DFT results

Task: estimate the DFT (LDA) result for a (11-20) slab of titanium indium tin carbide (Ti4InSnC2) (P-6m2, hexagonal) (slab thickness = 4.7 Å) (remark: doubtful: it includes the strain energy of another functional's geometry).
Answer: surface energy 2.42 J/m²